DFT results

Crystal & Symmetry & System & Method & Mean surface energy [J/m²] & Mean tensile surface stress averaged over directions [N/m] \\
\hline
Ba2TeSe5 & Cm & (001) surface, ending in Te over BaSe2 and, on the other side, ending in 2 Se over Ba & r²SCAN+rVV10 & 0.39 & 0.6 \\
AuCaMg4 (100) surface & Pmma & top layer Mg, then Mg and Mg and, on the other side, top layer CaMgAu, then Mg & r2SCAN & 0.89 & 0.4 \\
Al6AuGaLa2 (001) surface & P4mm & top layer Ga, then 2 Al and, on the other side, top layer La, then Al & r2SCAN & 1.25 & 0.4 \\
Cu2HgS3SnTe (110) surface & Cm & top layer Hg, then Te and, on the other side, top layer S, then Cu & r2SCAN & 0.46 & 0.9 \\